First-principles data

Within r2SCAN, Al5PAs4 [R3m] is found to have a lattice constant a of 3.984 Å and a lattice constant c of 48.81 Å.
Within PBE, nitrogen-site carbon ($\mathrm{C_{N}}$) (site 3 of 4) in monoclinic GeMg$_2$N$_4$Si [Pc] (1 out of 16) is found to have a lattice constant a of 5.174 Å, a lattice constant b of 5.426 Å, a lattice constant c of 8.366 Å, a mean distance from the doped site to its 4 nearest neighbours of 2.019 Å and a change in volume per atom of 1.177 %.
Sb substituting for Si (site 2 of 2) in GeSi5N8 [I-4] (1 in 10) was studied in PBE, where its lattice constant a equals 6.661 Å, its lattice constant c equals 6.676 Å, its mean distance from the doped site to its 4 nearest neighbours equals 2.099 Å and its change in volume per atom equals 5.143 %.
Within PBEsol, trigonal SSeZn$_2$ [P3m1] is found to have a lattice constant a of 3.880 Å, a lattice constant c of 6.379 Å, a density of 4.826 g/cm³, a mean distance to the nearest neighbour of 2.352 Å and a shortest distance between two atoms of 2.321 Å.
Within PBEsol, trigonal HgSeTeZn [P3m1] is found to have a lattice constant a of 4.277 Å and a lattice constant c of 7.155 Å.
Within PBEsol, zinc blende CdSe [F$\bar{4}$3m] is found to have a lattice constant a of 6.090 Å. Experimentally, CdSe (F-43m) has a = 6.077 Å (zinc blende).
Within PBEsol, lead-site silver ($\mathrm{Ag_{Pb}}$) in a sheet of PbSb$_2$Te$_4$ (1 out of 4) is found to have a lattice constant a of 4.273 Å, a height between the outermost atoms of 11.08 Å, a mean distance from the doped site to its 6 nearest neighbours of 2.990 Å and a change in area per atom of -1.470 %.
Within PBEsol, silicon-site boron ($\mathrm{B_{Si}}$) (site 1 of 15) in trigonal GeSi$_{15}$ [P3m1] (1 out of 45) is found to have a lattice constant a of 3.810 Å, a lattice constant c of 25.27 Å, a mean distance from the doped site to its 4 nearest neighbours of 2.067 Å and a change in volume per atom of -1.961 %.
Oxygen-site fluorine ($\mathrm{F_{O}}$) (site 2 of 2) in tetragonal BaNb$_2$O$_6$Sr [P4/mmm] (dopant: F, 16.7%) was studied in LDA, where its lattice constant a equals 5.708 Å, its lattice constant c equals 4.077 Å, its mean distance from the doped site to its 2 nearest neighbours equals 2.039 Å and its change in volume per atom equals 2.161 %.
Gallium-site germanium ($\mathrm{Ge_{Ga}}$) in rhombohedral GaInO$_4$Zn [R3m] (1 out of 4) was studied in PBEsol, where its lattice constant a equals 3.337 Å, its lattice constant c equals 25.80 Å, its mean distance from the doped site to its 5 nearest neighbours equals 1.881 Å and its change in volume per atom equals 1.181 %.
Within PBEsol, silicon-site germanium ($\mathrm{Ge_{Si}}$) (site 1 of 4) in monoclinic NbSi$_4$Ti$_2$Zr [Pm] (dopant: Ge, 6.25%) is found to have a lattice constant a of 5.078 Å, a lattice constant b of 3.676 Å, a lattice constant c of 6.616 Å, a mean distance from the doped site to its 9 nearest neighbours of 2.633 Å and a change in volume per atom of 0.472 %.
Within r2SCAN, mercury-site gold ($\mathrm{Au_{Hg}}$) in trigonal CdHgTe$_2$ [P3m1] (1 out of 9) is found to have a lattice constant a of 4.620 Å, a lattice constant c of 7.587 Å, a mean distance from the doped site to its 4 nearest neighbours of 2.730 Å and a change in volume per atom of -1.099 %.